DFT results

GFN1-xTB (tight binding) run on GaB₅N₅P (space group P3m1, no. 156) finished: volume = 7.9 Å³ per atom
r²SCAN run on CuZr (space group Cm, no. 8) finished: volume = 17.4 Å³ per atom
PET-OMat-S (machine-learned potential) run on NbAl (space group P-6m2) finished: volume = 17.5 Å³ per atom
GGA-PBE run on TiAlAs2 (space group P-4m2) finished: volume = 24.3 Å³ per atom
PBE+U run on CaMnSiO4 (space group Pnma) finished: volume = 13.2 Å³ per atom
GGA-PBEsol run on BaCaTi₂O₆ (space group P4/mmm, no. 123), +4.5% biaxial strain in the (001) plane finished: volume = 12.8 Å³ per atom
optB88-vdW run on GeBi₃SbTe₇ (space group P3m1, no. 156) finished: volume = 33.8 Å³ per atom
CHGNet 0.3.0 (machine-learned potential) run on Ba₂ZrTiO₆ (space group Fm3̄m, no. 225) finished: volume = 14.2 Å³ per atom
LDA run on Sc₂InGaO₆ (space group R3, no. 146) finished: volume = 11.1 Å³ per atom
SevenNet-l3i5+D3(BJ) (machine-learned potential) run on Ga₃AlO₆ (space group R3, no. 146) finished: volume = 9.5 Å³ per atom
MACE-MPA-0 (machine-learned potential) run on MoPt₅ (space group Cm, no. 8), +1% biaxial strain in the (001) plane finished: volume = 15.8 Å³ per atom
GGA-PBEsol run on Al2GaP3 (space group Cc) finished: volume = 20.4 Å³ per atom